second transition structure in the aqueous cleavage of the Ge-Si bond of GeH₃-SiH₃ (a cluster model of SiGe) by OH⁻ in the presence of N(CH₃)₄⁺, 3 further explicit waters, etchant at 1 mol/L, its parts already together, direct path with no adduct; at this point: H transfer | ωB97M-V/SMD//B3LYP-D4 | IAO atomic charge at the Ge centre: 0.78 e | leaving-silicon IAO charge: 0.00 e
intermediate species in Ge–Si bond rupture through attack of NH₂O⁻ on GeH(SiH₃)(OH)-SiH₃ (a molecular model of SiGe) in aqueous medium, 3 further explicit waters, etchant at 1 mol/L, direct path with no adduct; at this point: with the bond broken and a new group on the center | ωB97M-V/SMD//B3LYP-D4 | IAO atomic charge at the Ge centre: 0.99 e | leaving-silicon IAO charge: -0.28 e